crystal; space group; case; method; remark; conduction-band effective mass [m₀]
ScInS2Se; P2/m; -; r2SCAN+rVV10; doubtful: the gap is so narrow that the bands may be inverted; 0.29
orthorhombic InAl₂N₃; Cmc2₁, #36; under uniaxial strain of +1.5% in the [001] direction, other dimensions fixed; r2SCAN meta-GGA; -; 0.25